DFT results

* InScFeS4 in No. 74: MS2 net magnetization 0.57 μ_B/atom
* PdCo2, thin film exposing the (110) face, roughly 7 Å in thickness, a {100} face of the cubic parent, outermost palladium substituted with copper: rVV10 net magnetization 1.21 μ_B/atom